hybrid DFT (HSE06) predicts that Mg15Ga4O21 (Cm) has a net magnetic moment of 0.00 μB/atom.
r²SCAN+rVV10 gives K6MgTa2(PO4)6 (P3) a calculated band gap of 4.16 eV.
r²SCAN+rVV10 gives MgSnF6 (P-31c) an electrons' distance to the next band at their edge of 1.33 eV, a holes' least distance to the next band, among the states near their edge of 0.00 eV, a hole mass in the lightest direction of 11.33 mₑ, a hole mass in the heaviest direction of 12.51 mₑ, a distance from the holes' edge to the other spin's of 0.00 eV and a holes' distance to the next band at their edge of 0.00 eV.
DFT (r2SCAN) gives Lu2Ac3Al3O12 (Ia-3d) a bulk modulus of 146 GPa.
r²SCAN+rVV10 predicts that K4MgSi2Se2 (P-42m) has a density of 2.47 g/cm³, an energy above competing phases of 172 meV/atom and a cohesive energy of 3.02 eV/atom.
r²SCAN+rVV10 gives SrNb2Se4 (P2_1/m) a formation energy of -1.34 eV/atom.
a search for hops corrected in HSE06 (with a learned potential, which alone relaxed some or all structures) gives γ-LiFeO2 (ion: O, by: vacancy, directions: 1) (remark: here with no correction for the supercell's size) a migration barrier for O by vacancies along the easiest path, by HSE06 of 0.61 eV.
G0W0 from r²SCAN (with r²SCAN's spin-orbit coupling added) gives double perovskite Ba2LuNbO6 a calculated least direct gap by G0W0 with spin-orbit coupling of 4.74 eV and a calculated excess of the least direct gap over the band gap by G0W0 with spin-orbit coupling of 0.02 eV.
DFT (r2SCAN) gives Mg4Zn3O7 (Cmmm) a net magnetic moment of 0.00 μB/atom.
DFT (r2SCAN) predicts that RuTeSe(100) surface (P2_13) has an ionization energy of 5.09 eV.
r²SCAN+rVV10 predicts that CsAsSeS5 (P1) has a calculated least direct gap of 1.93 eV.
DFT (r2SCAN) gives the (001) surface of CaScGe (P4/nmm) a work function of 2.05 eV.
DFT (r2SCAN) gives IrCu2Zn5(112) surface (P4/mmm) a surface energy of 1.17 J/m2.
hybrid DFT (HSE06) predicts that PbSb2(PO4)2(P2O7)2 (R-3) has a calculated least direct gap of 2.32 eV and a calculated band gap with spin-orbit coupling of 2.19 eV.
an optimally tuned hybrid with spin-orbit coupling gives ordered In0.5Al0.5Sb (P-4m2) a calculated band gap of 1.09 eV.
the study of a defect (r²SCAN+rVV10, against HSE06's band edges) gives a substitutional Pb impurity at the Bi site (PbBi) in alpha-Bi2O2(SeO3) a defect's formation energy in mid-gap, under the growth that favours it of 0.13 eV.